Calculated properties

| formula | symmetry | functional | net spin moment [Bohr magnetons per atom] |
|---|---|---|---|
| PbGd2Se4 | #10 | r2SCAN meta-GGA | 0.00 |